Calculated properties

DFT-PBE run on In2Al3Sb5 [Cm] finished: lattice constant a = 7.823 Å, lattice constant b = 4.518 Å, lattice constant c = 18.62 Å
PBE+D3(BJ) run on anti-K2NiF4-type Ca₄P₂O(100) slab, 6.8-Å-thick slab finished: work function = 3.03 eV
DFT-PBE run on lanthanum lutetium oxide(001) slab [Pnma, No. 62], 11.6-Å-thick slab finished: ionization potential = 4.84 eV
rev-vdW-DF2 run on MoO3-II [P21/m], sheet, 2 layers finished: ionization potential = 8.68 eV [experimental value: MoO3 (Pnma): ionisation energy 9.5 eV]
DFT-PBEsol run on ordered GeS₀.₂Te₀.₈(010) slab [Cm, No. 8], 4.1-Å-thick slab finished: surface energy = 0.28 J/m²
PBE+D3(BJ) run on HfSSe [P3m1], neutral Cu interstitial, 36-atom cell, from the pure elements finished: formation energy = 0.39 eV
DFT-PBEsol run on hcp zirconium finished: density of states within about 0.2 eV of the Fermi level = 1.041 states/eV per atom, mean Fermi velocity = 2.839 10⁵ m/s
DFT-PBEsol run on beta-cobalt(111) slab, 18.0-Å-thick slab finished: mean distance to the nearest neighbour = 2.433 Å, distance between the film's outermost nuclei = 15.99 Å, shortest distance between two atoms = 2.411 Å
DFT-PBEsol run on CsOs₂O₆ [I4₁/amd, No. 141], V_{Os}[0], 36-atom simulation cell (remark: doubtful: the average over energy may be far from the value at the Fermi level itself, and can even change the other way) finished: density of states within about 0.4 eV of the Fermi level = 0.492 states/eV per atom
DFT-PBEsol run on rosiaite-type strontium metaantimonate(101̄1) slab, 3.5-Å-thick slab finished: mean distance to the nearest neighbour = 1.999 Å, distance between the film's outermost nuclei = 2.618 Å, shortest distance between two atoms = 1.875 Å
DFT-r2SCAN run on FeCo₃(112̄0) slab [P6̄m2, No. 187], 7.4-Å-thick slab (remark: doubtful: it includes the strain energy of another functional's geometry) finished: surface energy = 2.21 J/m²
DFT-HSE06 run on Sc₃C₂F(112̄0) slab [P3̄m1, No. 164], 8.3-Å-thick slab finished: theoretical smallest direct gap = 1.173 eV